baddeleyite-type HfO₂, complex formed by a substitutional Nb impurity at the Hf site and a substitutional Sr impurity at the Hf site, charge 0, spin 1/2, about C1 symmetry, nucleus: Hf with 7 O at 1.97 to 2.41 Å, 2.09 Å from the atom with the most spin / r²SCAN on HSE06 geometries (remark: this charge is never the stable one; the isotropic part lacks core polarization) / isotropic ¹⁷⁷Hf hyperfine coupling a -21.0 MHz / axial ¹⁷⁷Hf hyperfine coupling b (A∥ = a + 2b) -0.98 MHz